First-principles data

According to HSE06 on r²SCAN geometries, an O atom (bonded to 4 In and 1 Zn; 2.60 Å from the defect) at an O vacancy holding one H (charge -1; as H on metal; the missing O was bonded to 2 In and 2 Zn; nearest metals Zn at 1.7 Å, Zn at 1.9 Å, In at 2.4 Å, Zn at 2.5 Å and Ga at 3.2 Å) in amorphous In-Ga-Zn oxide (In:Ga:Zn = 3:1:1) (remark: such values missed their lab check; a learned potential made the glass; it may ionize in a larger cell; metals trap two of the electrons, and in HSE06 such forms are almost never as stable as charge +1; includes a lasting rearrangement of the glass) has a quadrupole coupling C_Q of ¹⁷O of -3.31 MHz. According to ωB97X-D3(BJ), gaseous SbH(NEtMe)2 (name: bis(ethylmethylamido)hydridoantimony) has a Hirshfeld charge on the Sb atom of 0.36 e, a Hirshfeld charge on the lone H on the central Sb of -0.07 e and a Hirshfeld charge on each ethylmethylamido ligand of -0.15 e. According to r²SCAN on r²SCAN+rVV10 geometries, a C atom (in CH3In; bonded to 3 H and In) of reacted InMe3 (split into CH3In (on Cu) and 2 × CH3 (on Cu)) on pristine Cu(100) (adsorption density 0.99 nm⁻²) (remark: other products may be lower; a charge-transfer final state, so the main line may lie higher) has a Bader charge of C (with the core hole, counting its charge) of -1.20 e and an adsorbate's gain of Bader electrons with the core hole (which overstates the charge transfer) of 0.86. At the DFT (PBEsol) level, the band of the symmetric Si-C stretch of CH3 bonded to Si (mixed with the symmetric Si-O stretch of O bonded to two Si; one mode per cell) at the reacting site before the step O-SiMe3* + WF6 → O-WF5* + SiMe3F (earlier: SiMe3(NMe2) binds at O-H and loses NMe2 as HNMe2) on (101)-oriented alpha-cristobalite SiO₂ with 4.9 Q3 Si-OH surface sites per nm² (slab model with a cell area of 1.6 nm²) (remark: such values missed their lab check in r2SCAN+rVV10; less sure, as it couples to atoms that were held) shows a harmonic wavenumber of 586 cm-1. According to rev-vdW-DF2, the band of the rock of CH2 bonded to C and Ru (mixed with the rock of CH3 bonded to C; C-C stretch of CH3 bonded to C; the higher in wavenumber of 2 such; one mode per cell) at the reacting site after the step Ru(dmbd)(CO)3 → Ru(dmbd)(CO)2* + CO* (dmbd = 2,3-dimethylbutadiene) on bare W(110) surface (slab model with a cell area of 1.1 nm²) (remark: not checked against measurements; the product may have lower forms) has an infrared intensity (per cell, field normal to the surface) of 0.2 km/mol. According to HSE06 on r²SCAN geometries, a Zn atom (with a share of the trapped electrons; neighbours O at 1.94, 2.05 and 2.08 Å; nearest metal Zn at 2.41 Å; 1.74 Å from the defect) at an O vacancy with one H 3.7 Å away (charge -1; as H on metal; the missing O was bonded to 1 In and 2 Zn; the metals nearest to the vacant site are Zn at 1.7 Å, In at 1.8 Å, Zn at 1.8 Å, Zn at 3.0 Å and In at 3.4 Å) in amorphous In-Zn oxide (In:Zn = 2:1) (remark: such values missed their lab check; a learned potential made the glass; it may ionize in a larger cell; metals trap two of the electrons, and in HSE06 such forms are almost never as stable as charge +1; the sign means little, as η is near 1) has a quadrupole coupling C_Q of ⁶⁷Zn of 13.4 MHz and a field-gradient asymmetry η of 0.95. According to r²SCAN+rVV10, NiCp2 adsorbed on Ir(111), with a quarter layer of O in fcc hollows (2×2) (not dissociated, surface concentration 0.98E14 cm-2) (remark: partly dissociated, with a bond stretched by over 18%) has a net Bader charge on the adsorbate of 0.31 e and a magnitude of the adsorbate's Hirshfeld spin moment of 0.88 μB. At the binary-encounter-Bethe (BEB) theory on G0W0 levels//ωB97X-D3(BJ) level, gaseous RuEt(CO) (name: carbonyl(ethyl)ruthenium) (remark: not checked against measurements) shows a total electron-impact ionization cross section at 8 eV of 0.107 Å², a total electron-impact ionization cross section at 10 eV of 1.14 Å², a total electron-impact ionization cross section at 12 eV of 2.38 Å², a total electron-impact ionization cross section at 15 eV of 4.24 Å², a total electron-impact ionization cross section at 20 eV of 7.80 Å² and a total electron-impact ionization cross section at 30 eV of 12.6 Å². At the DFT (r2SCAN) level, Sc dissolved in metallic silver (Fm3̄m) (remark: this method missed its lab check on differences between solutes) shows an equilibrium activation energy of diffusion by vacancies, from its most stable site of 1.42 eV. At the r²SCAN with HSE06 band edges level, Au on Al's site in Al8SbAs7 (F-43m) (an ordered alloy, on the 16e site with 3 As + 1 Sb neighbours at a mean 2.49 Å, in the growth that favours it most, with chemical potentials relative to the elements of -0.37 eV for Au and -0.54 eV for Al) (remark: not checked against measurements) shows a formation energy with Fermi level at valence band top (charge 0) of 2.38 eV, a formation energy with Fermi level at valence band top (charge -1) of 3.07 eV, a formation energy with Fermi level at valence band top (charge -2) of 4.62 eV and a formation energy with Fermi level in mid gap of 2.24 eV. At the DFT (r2SCAN) level, Ce-alloyed polar Pca2₁ ZrO₂ with Ce on 12.5% of cation sites ((001) film, +2% biaxial strain, Zr₂₈Ce₄O₆₄ SQS cell, homogeneous polarization switching via the tetragonal phase) (remark: not checked against measurements) shows an energy of the reversed state relative to the start, with the dopants left in place of 2.4 meV per formula unit and a spontaneous polarization (half the charge switched along c) of 37.3 μC/cm². According to DFT (r2SCAN), a Zn atom (bonded to 4 O; 3.48 Å from the defect) at interstitial H (charge +1; as a hydroxyl; nearest metals Zn at 2.4 Å, Ga at 2.4 Å, Zn at 2.6 Å, In at 2.7 Å and Ga at 3.3 Å) in amorphous In-Ga-Zn oxide (In:Ga:Zn = 1:1:4) (remark: not checked against measurements; a learned potential made the glass; includes a lasting rearrangement of the glass; without the cell's charged background, about 0.2 eV higher per unit of positive charge; with the core hole its sign may differ) has an initial-state Zn 1s binding-energy shift (relative to its element's mean in the defect-free film) of 0.10 eV and an initial-state Zn 1s binding-energy shift (relative to the same atom without the defect) of 0.14 eV. According to LAK on r²SCAN geometries, a Zn atom (bonded to 5 O; 3.24 Å from the defect) at interstitial H (charge -1; as a hydroxyl; nearest metals Ga at 2.4 Å, In at 2.6 Å, In at 2.7 Å, In at 2.7 Å and In at 3.2 Å) in amorphous In-Ga-Zn oxide (In:Ga:Zn = 10:1:1) (remark: such values missed their lab check; a learned potential made the glass; metals trap two of the electrons, and in HSE06 such forms are almost never as stable as charge +1; includes a lasting rearrangement of the glass) has a quadrupole coupling C_Q of ⁶⁷Zn of 33.7 MHz. At the harmonic transition-state theory on r²SCAN+rVV10//rev-vdW-DF2 level, the dissociation SiH₃CH₃* → SiH₂CH₃* + H* on the mixed Ru/Si-terminated RuSi(110) surface (CsCl structure) precovered with 3.1 PF₃ per nm² (periodic surface cell of 0.97 square nanometres) (remark: the same calculation in rev-vdW-DF2 missed its lab check on clean surfaces' barriers; it may split as it lands) shows a log10 of the forward rate constant in s⁻¹ (200 °C) of 10.8, a log10 of the forward rate constant in s⁻¹ (300 °C) of 11.2 and a log10 of the forward rate constant in s⁻¹ (400 °C) of 11.5. At the harmonic transition-state theory on rev-vdW-DF2 level, dissociation of adsorbed HCl into Cl* and H* on Mo(110) at a Cl precoverage of 8.0 nm⁻² (periodic surface cell of 1.12 square nanometres) (remark: this method missed its lab check on clean surfaces' barriers; an adsorbed state may be short-lived; the layer rearranges into a higher form than its reference, and a lower one may exist; the saddle is mainly another motion than the bond's breaking) shows a log10 of the forward rate constant in s⁻¹ (200 °C) of 7.5, a log10 of the forward rate constant in s⁻¹ (300 °C) of 8.2 and a log10 of the forward rate constant in s⁻¹ (400 °C) of 8.7. According to r²SCAN+rVV10, wurtzite-structure ZnO with 8.33% cation-site occupancy by indium and 4.17% charge-compensating metal-site vacancies (cell relaxed to zero stress, single Zn₄₂In₄O₄₈ SQS, all units switched together via the layered hexagonal phase) has a volume per cation site (at the transition state) of 22.91 Å³, a c/a ratio (at the transition state) of 1.304 and a computed band gap (at the transition state) of 1.3 eV.